formula	symmetry	case	functional	remark	static dielectric constant ε<sub>0</sub>	observed
Ba2 Ga2 Nb1 O10 Ta1	P-1	-	DFT (r2SCAN)	-	31.5	-
K3 Na1 Se4 Zn2	Cm	-	DFT (r2SCAN)	-	9.8	-
Mg2SiO4	P-3m1	+3% biaxial strain in the (0001) plane	r²SCAN+D3(BJ)-ATM	-	9.3	unstrained Mg2SiO4 (forsterite, Pnma): static permittivity 6.5 (ceramic, at 1 MHz)
33R-carborundum	R3m	biaxial ε<sub>∥</sub> = -0.5%, (11-20) plane	DFT (PBEsol)	-	10.6	unstrained SiC (phase not stated): static permittivity 9.7 (substrate material)
ZnIn3AsSe4	P1	-	DFT (PBEsol)	doubtful	12.6	-
Pb1 S4 Sn2 Zn1	Cm	biaxial ε<sub>∥</sub> = +3%, (100) plane	DFT (r2SCAN)	-	22.5	-
O6 Sc2 Sr1 Zr1	P-3m1	-	DFT (PBEsol)	-	20.1	-
Au2Al2SSe3	C2	-	DFT (r2SCAN)	-	9.7	-
C1 Ga2 S1	I-42d	-3.6% biaxial (100) strain at constant perpendicular cell length	DFT (PBEsol)	-	12.0	-
Ge2 Hf1 O8 Sn1	Cmm2	-	DFT (PBEsol)	-	19.3	-
Ba2ScAuO4	P4/mmm	-	DFT (PBEsol)	-	21.1	-
SrZnO2	R-3m	-	DFT (r2SCAN)	-	6.5	-
Cd1 Cl2 F2 Rb2	I4/mmm	-	DFT (r2SCAN)	-	6.2	-
H4 K4 S3 Te1	P1	-	DFT (r2SCAN)	-	7.1	-
Al2 Li2 Se3 Te1	C2	-	DFT (PBEsol)	-	7.9	-
indium orthotantalate	C2/m	+1.5% [010] uniaxial strain	DFT (r2SCAN)	-	16.7	-
Li3 Sb1 Se4	I-42m	-	DFT (r2SCAN)	-	7.3	-
Cl6 Cs2 Li1 Tl1	Fm-3m	+1.5% biaxial (001) strain at constant perpendicular cell length	DFT (PBEsol)	-	19.4	-
2H delafossite YCuO<sub>2</sub>	-	+1.6% [0001] uniaxial strain	DFT (PBEsol)	-	11.1	-
rubidium bisulfide	I4/m	using the CsHS cell parameters	DFT (PBEsol)	-	12.4	-
F6 Pd1 Sr1	Fm-3m	biaxial ε<sub>∥</sub> = +1%, (001) plane	DFT (PBEsol)	-	4.7	-
Ca2SF2	P-3m1	-	DFT (PBEsol)	-	9.4	-
Mg2 S1 Se4 Zn3	R3m	-	DFT (r2SCAN)	-	8.4	-
Cs1 O8 S2 Sc1	P-3m1	using the RbScS<sub>2</sub>O<sub>8</sub> cell parameters	DFT-LDA	-	6.7	-